Calculated properties

Compound & System & Method & Remark & First moment of the lowest majority-spin Nb d conduction-band level above the VBM [eV] & E$_{d}$,min − E$_{V}$ for the lowest majority-spin Nb d level in the conduction band [eV] & Lowest majority-spin Nb d CB resonance, upper edge above E$_{v}$ [eV] & Degree of filling of the lowest majority-spin niobium d impurity level in the conduction band [%] & Nb weight of the lowest majority-spin Nb d level in the conduction band [%] \\
\hline
Nb-substituted R3m InGaZnO$_{4}$ (In-site fraction 6.25%, dopant density 7.7×10²⁰ cm⁻³) & Ga–Zn layer-segregated crystal, periodically repeated neutral dopant, fixed undoped r2SCAN cell, 3m-symmetric site, no spin–orbit coupling & LAK on r²SCAN geometries & not checked against measurements; another form is close in energy, and other methods may prefer it & 2.25 & 2.23 & 2.29 & 100 & 76 \\
α-Ga$_{2}$O$_{3}$ (R-3c) doped with Nb on 1.56% of the Ga sites (6.5×10²⁰ cm⁻³) & periodic neutral impurities, r2SCAN lattice of the undoped host, spin-orbit coupling neglected & r²SCAN & not checked against measurements; dopant states pin the Fermi level, so the carrier count is an estimate & 3.93 & 3.92 & 3.93 & 94 & 79 \\